Computed values

Calculations on a Zn atom (bonded to 4 O; 3.54 Å from the defect) at an O vacancy (charge +2; the missing O was bonded to 1 Ga and 3 Zn; nearest metals Zn at 2.3 Å, Zn at 2.4 Å, Zn at 2.6 Å, Ga at 3.0 Å and Zn at 3.4 Å) in amorphous indium gallium zinc oxide with an atomic ratio of In:Ga:Zn = 2:1:3 with r2SCAN (remark: such values missed their lab check; a learned potential made the glass) yield a quadrupole coupling C_Q of ⁶⁷Zn of 20.0 MHz and a field-gradient asymmetry η of 0.30. Calculations on substitutional Nb at the Si site 0.4 Å below the Sc-terminated ScSi(010) surface (axes c < a < b) with rev-vdW-DF2 (remark: this method missed its lab check on pure metals) yield a substitution energy (Nb taken from solid Nb, Si returned to solid Si) of 3.26 eV and a segregation energy (from the like site 5.4 Å deep, negative if this site is favored) of -0.38 eV. Calculations on SiHI2 adsorbed on Si-terminated IrSi(011) (b < a < c) precovered with 8.9 Cl nm⁻² (1.57 nm² cell) with rev-vdW-DF2 (remark: this method missed its lab check on clean surfaces; an adsorbed state may be short-lived) yield a change in adsorption energy from the clean surface (positive if weaker) of 1.07 eV. Calculations on Cr on Hf's site in HfZrO4 (Pc) (polar orthorhombic phase, Hf and Zr in alternate (001) planes, charge +1, spin 1/2, about C1 symmetry, nucleus: O with 1 Cr at 1.86 Å and 2 Zr at 2.10 to 2.21 Å, 1.86 Å from the atom with the most spin) with DD-PBE0 on HSE06 geometries (remark: may be spin-contaminated) yield an isotropic ¹⁷O hyperfine coupling a of 0.33 MHz, an axial ¹⁷O hyperfine coupling b (A∥ = a + 2b) of -9.44 MHz, a quadrupole coupling eQVzz/h of ¹⁷O of -4.88 MHz and a net spin on the atom (in its Voronoi cell) of 0.028 electrons. Calculations on the Ca–vacancy complex (Ca_Ga–V_N) in GaN (charge +1, spin 1/2, about Cs symmetry, nucleus: Ca with 3 N at 2.21 to 2.25 Å, part of the defect, 3.21 Å from the atom with the most spin) with DD-PBE0 on HSE06 geometries yield a quadrupole coupling eQVzz/h of ⁴³Ca of -3.12 MHz and a net spin on the atom (in its Voronoi cell) of 0.130 electrons. With RPBE//r2SCAN+rVV10, we obtain for the reaction OH* + HCOOH → O2CH* + H2O (surface group's replacement) on OH-covered wurtzite ZnO(0001) with 5.6 bridging OH groups per nm² (1.08 nm² cell) (remark: not checked against measurements; the polar slab has an unscreened field; the product isn't quite the equation's) a reaction energy (from the separated reactants to the separated products) of -0.72 eV, a reaction energy (from the separated reactants to the adsorbed products, before desorption) of -1.36 eV and a desorption energy of the gaseous product of 0.64 eV. Calculations on an O atom (bonded to 3 Ga; 1.87 Å from the defect) at interstitial H (charge -1; as a hydroxyl; nearest metals Zn at 2.2 Å, Zn at 2.5 Å, Ga at 2.7 Å, Ga at 2.8 Å and Ga at 3.0 Å) in amorphous gallium-zinc oxide (1:1 Ga:Zn) with r2SCAN (remark: not checked against measurements; a learned potential made the glass; metals trap two of the electrons; without the cell's charged background, about 0.2 eV higher per unit of positive charge; with the core hole its sign may differ) yield an initial-state O 1s binding-energy shift (relative to its element's mean in the defect-free film) of -0.25 eV and an initial-state O 1s binding-energy shift (relative to the same atom without the defect) of -0.03 eV. With r2SCAN, we obtain for AlCo (No. 221) (in uniaxial strain normal to (110), lateral lattice held) (remark: run without spin, though a magnetic state lies lower at the highest stress; past the first instability in r2SCAN) a stiffness of the softest long-wavelength acoustic wave (at 15% tensile strain) of -3.3 GPa, a stiffness of the softest long-wavelength acoustic wave (at 18% tensile strain) of -13.6 GPa and a stiffness of the softest long-wavelength acoustic wave (at 21% tensile strain) of -20.3 GPa. With r2SCAN, we obtain for a Ta interstitial in cubic La2O3 (No. 206) a Bader charge of the Ta atom (defect charge -1) of 0.75 e. With optB88-vdW//rev-vdW-DF2, we obtain for HI* dissociation into H* and I* on F-covered Ir(111) (13.6 F atoms nm⁻²) (1.03 nm² cell) (remark: the same calculation in rev-vdW-DF2 missed its lab check on clean surfaces' barriers; any barrier to entering the layer is left out) an energy of the transition state relative to the gas-phase reactant of -1.35 eV. With HSE06 ΔSCF on r2SCAN+rVV10 geometries, we obtain for a Ga atom (bonded to 3 C, and to O of the surface) of intact adsorbed GaMe3 on hydroxylated MgO(111) (13.1 bridging OH/nm²) (coverage 1.09 per nm²) (remark: its lab check passed, but had no case like this; its calibration, in a metal, may not carry over) a core-level Ga 2p3/2 binding energy (from the vacuum level of the adsorbate-free surface, calibrated to one measured line) of 1119.62 eV. Calculations on the reaction Ni(Me-amd)* → Ni(CH3NC(CH3)NCH2)* + H* on Al-terminated NiAl(100) (Me-amd: N,N'-dimethylacetamidinate) with RPBE//rev-vdW-DF2 (remark: the barrier may be too low, as DFT didn't follow the whole path) yield an activation barrier from the adsorbed reactant of 0.66 eV.